{"formula": "thermal ALD of PtSi on Si-terminated PtSi(011) (axes b < a < c) from Pt(CH3)3Cp, then SiH3CH3", "case": "doses: 10 Pa for 2 s then 100 Pa for 10 s, with 5 s purges", "xc": "a mean-field microkinetic model on RPBE//rev-vdW-DF2 (worse than guessing on published processes)", "remark": "this model missed its lab check; the model has no sink for the precursor's carbon, so any that stays limits growth; saturation is unsure, as dense layers rebuild the surface; no growth of PtSi, with solid C favoured; that may be false, as this functional puts deposition too far uphill", "net per-cycle Pt growth at 300 °C [atoms/nm²]": 0.00, "net per-cycle Si growth at 300 °C [atoms/nm²]": 0.00}